Computed values

hydroxylated monoclinic HfO2(-111), with 2.3 terminal OH and 2.3 bridging OH per nm², N atom (bonded to H, C and N; donating an H bond to O) of intact adsorbed 1,2,4-triazole, coverage 0.76 per nm² | r2SCAN ΔSCF on r2SCAN+rVV10 geometries (remark: not checked against measurements) | core-level N 1s binding-energy shift (relative to N bonded to H, C and N in gaseous triazole) -1.10 eV | initial-state part of the N 1s shift (relative to N bonded to H, C and N in gaseous triazole) 0.32 eV | final-state (screening) part of the N 1s shift (relative to N bonded to H, C and N in gaseous triazole) -1.42 eV
beta-Si3N4 (space group P63/m), C on N's site, charge +1, on the N site with 3 Si at 1.73 Å, atom: N with 1 C at 1.73 Å and 3 Si at 1.89 Å, 1.7 Å from the defect | r2SCAN ΔSCF (remark: such values missed their lab check) | N 1s BE shift referenced to the same crystallographic site in the pristine host 2.59 eV | N 1s core-level binding energy shift relative to the average over N sites in the perfect crystal 2.29 eV | N 1s initial-state CLS vs. the equivalent site in defect-free bulk 3.25 eV | final-state relaxation contribution to the N 1s BE shift from the perfect-lattice value at the same site -0.66 eV
α-cristobalite SiO₂(101) surface with 4.9 single silanol groups per nm², N atom (in C6H15HfN2; bonded to 2 C and Hf; accepting an H bond from O) of the adsorbed product of the step O-Hf(NEtMe)3* → O-Hf(NEtMe)(NMeCHMe)* + HNEtMe (earlier: Hf(NEtMe)4 binds at O-H and loses NEtMe as HNEtMe), surface coverage 0.61 nm⁻² | r2SCAN ΔSCF on r2SCAN+rVV10 geometries (remark: not checked against measurements; the product may have lower forms) | binding-energy offset of the N 1s photoemission line from that of N bonded to one Hf and 2 C in Hf(NMeEt)4 gas 0.39 eV | initial-state term ΔE_init of the N 1s binding-energy shift from N with 2 C and one Hf as nearest neighbours in Hf(NEtMe)4 vapour 0.81 eV | N 1s core-level shift (final-state part only) vs. N bonded to 2 C and Hf in gas-phase tetrakis(ethylmethylamino)hafnium -0.42 eV